Q: What does MS2 give for IrO2 (space group P42/mnm)?
A: The average DOS within approximately ±0.2 eV of the Fermi level is 0.494 states/eV per atom.

Task: estimate the PBE result for Al<sub>2</sub>YGe<sub>2</sub> (space group No. 164).
Answer: average DOS within approximately ±0.2 eV of the Fermi level 0.311 states/eV per atom

Task: estimate the LDA result for VO2 (space group P-3m1).
Answer: average DOS within approximately ±0.2 eV of the Fermi level 0.604 states/eV per atom, average Fermi velocity 1.357 10⁵ m/s, near-E<sub>F</sub> spin polarization 92.81 % and maximum site-projected spin moment 0.927 Bohr magnetons

Q: What does PBE give for RhSi (space group P21/c) (-2.4% uniaxial strain along [001]) (remark: doubtful: the average over energy may be far from the value at the Fermi level itself, and can even change the other way)?
A: The average DOS within approximately ±0.2 eV of the Fermi level is 0.085 states/eV per atom.